First-principles data

When a Hf_Al center in θ-Al2O3 in C2/m (charge 0, spin 1/2, on the Al site with 6 O at a mean 1.93 Å, about Cs symmetry, nucleus: Al with 4 O at 1.76 to 1.79 Å, 3.0 Å from the atom with the most spin, mean of 2 alike) is calculated with DD-PBE0 on HSE06 geometries (remark: the sign means little, as η is near 1), the quadrupole coupling constant C_Q(²⁷Al) is -5.08 MHz. We ran PBEsol on HSE06 geometries on a Mg_Al-V_Al pair in wurtzite AlN (charge 0, spin 1, about Cs symmetry, nucleus: Al with 4 N at 1.85 to 1.90 Å, 4.65 Å from the atom with the most spin, mean of 2 alike) (remark: the ground state is unsure; may be spin-contaminated) and found that its quadrupole coupling constant C_Q(²⁷Al) is 3.63 MHz and its ∫(ρ↑ − ρ↓) dV over the atom's Voronoi cell is -0.003 electrons.